DFT results

cleavage reaction N₂H₄(a) → 2 NH₂(a) on the NH-covered Mo(110) facet (12.5 NH per square nanometre), 1.12 nm² surface supercell by optB88-vdW//rev-vdW-DF2 (remark: the same calculation in rev-vdW-DF2 missed its lab check on clean surfaces' barriers; the barrier may be too high, as the path starts above the reactants' lowest state) => activation energy (Ea) relative to the adsorbed reactant state 1.10 eV, activation barrier for the back reaction starting from separately adsorbed products 3.47 eV, transition-state energy referenced to the vapor-phase reactant 0.33 eV, coverage-induced shift of the transition-state energy from its clean-surface value, both relative to the gas phase 1.80 eV